{"compound": "Cs2PoI6 (111)", "space_group": "Fm-3m, no. 225", "system": "13.5 Å film", "method": "r²SCAN", "valence band maximum below the vacuum level [eV]": 6.08}
{"compound": "K4Cs4TeSe3", "space_group": "I4mm, no. 107", "method": "GGA-PBEsol", "Voigt–Reuss–Hill shear modulus [GPa]": 6.42, "polycrystalline Young's modulus (Hill) [GPa]": 16.90, "highest phonon frequency at q = 0 for the cell used in the calculation [cm-1]": 156.0, "formation energy referenced to the P4/nmm phases of CsKSe and CsKTe [meV per atom]": 6.316, "Poisson's ratio from the Hill-averaged bulk and shear moduli": 0.316, "longitudinal sound velocity vl (polycrystalline) [km s⁻¹]": 2.564}
{"compound": "PdGaAl", "space_group": "I4mm", "system": "(100) surface, 8.3 Å film", "method": "HISS", "remark": "doubtful: it includes the strain energy of another functional's geometry", "E_surf [J/m2]": 1.15}
{"compound": "Au7CuAl2 intermetallic", "space_group": "I4/mmm, no. 139", "system": "(100) surface plane, 8.3 Å film", "method": "HSE", "calculated bandgap [eV]": 0.00}
{"compound": "HgCu2GeS2Te2 (110)", "space_group": "Fmm2, no. 42", "system": "8.7 Å film", "method": "HSE", "remark": "doubtful: the cells may differ in a second way, such as a distortion that only some of them made, so their differences needn't come from the stated change", "calculated minimum vertical band gap [eV]": 0.478}
{"compound": "RuPt12Pd3 intermetallic", "space_group": "P4/mmm, no. 123", "system": "Au_Pt defect (site 4 of 5), 1 in 24", "method": "HSE", "average DOS within approximately ±0.4 eV of the Fermi level [states/eV per atom]": 1.018}
{"compound": "lithium iron lead oxide (LiFePb2O6)", "system": "thin (010)-oriented layer, about 8 Å thick (on the ordered crystal's own axes), with Sn for the outermost Pb", "method": "r²SCAN", "electron work function [eV]": 5.12}
{"compound": "Np (neptunium)", "space_group": "P4/nmm, no. 129", "system": "Zr_Np defect (site 2 of 2), 1 in 32", "method": "MACE-MPA-0 (machine-learned potential)", "energy of substitution [eV]": 1.10}